Task: estimate the DD-PBE0 on HSE06 geometries result for antisite zinc on the indium sublattice in IGZO in P2/m (Ga and Zn ordered in rows, charge 0, spin 1/2, on the In site with 6 O at a mean 2.19 Å, about C2h symmetry, nucleus: In with 6 O at 2.16 to 2.23 Å, 2.18 Å from the atom with the most spin, mean of 2 alike).
Answer: NQCC of ¹¹⁵In 187 MHz and Voronoi spin population of the atom -0.004 electrons